{"formula": "Ni5Al3", "sg": "No. 65", "case": "0.2 at.% off stoichiometry on the Ni-rich side, lattice constants a < b", "xc": "r²SCAN + transition-state theory with r²SCAN vibrations", "remark": "this method missed its lab check on diffusion in compounds; a lower path may exist", "-d ln D/d(1/kBT) at 300 °C, D being the net-transport (not tracer) diffusivity of Ni along a [eV]": 2.67, "log10 D_Ni (cm²/s) at 100 °C, ∥ a, net transport, not tracer": -37.0, "log10 D_Ni (cm²/s) at 300 °C, ∥ a, net transport, not tracer": -24.4, "log10 D_Ni (cm²/s) at 400 °C, ∥ a, net transport, not tracer": -20.9, "pre-exponential factor of the net-transport (not tracer) diffusion coefficient of Ni along a [cm²/s]": 0.1, "activation volume for net-transport (non-tracer) diffusion of Ni along the a axis [atomic volumes]": 0.78}
{"formula": "Al3Ni", "sg": "Pnma", "case": "stoichiometric crystal", "xc": "RPBE + transition-state theory with r²SCAN vibrations", "remark": "the same calculation in r2SCAN missed its lab check on diffusion in compounds; leaves out a mechanism that could be faster; a lower path may exist", "Ea of Ni net-transport diffusivity (not tracer) at 300 °C, ∥ c [eV]": 2.33, "log₁₀(Dc / cm² s⁻¹) for net Ni transport at 100 °C (non-tracer)": -32.2, "log₁₀(Dc / cm² s⁻¹) for net Ni transport at 300 °C (non-tracer)": -21.2, "log₁₀(Dc / cm² s⁻¹) for net Ni transport at 400 °C (non-tracer)": -18.2}
{"formula": "nickel monoaluminide", "sg": "No. 221", "case": "off-stoichiometric, +0.2 at.% Al", "xc": "PBEsol + transition-state theory with r²SCAN vibrations", "remark": "the same calculation in r2SCAN missed its lab check on diffusion in compounds; a lower path may exist", "activation energy for net-transport (not tracer) diffusion of Ni at 300 °C [eV]": 2.68, "base-10 logarithm of the net-transport diffusion coefficient of nickel, as distinct from its tracer value, in cm²/s at 100 °C": -38.2, "base-10 logarithm of the net-transport diffusion coefficient of nickel, as distinct from its tracer value, in cm²/s at 300 °C": -25.6, "base-10 logarithm of the net-transport diffusion coefficient of nickel, as distinct from its tracer value, in cm²/s at 400 °C": -22.1}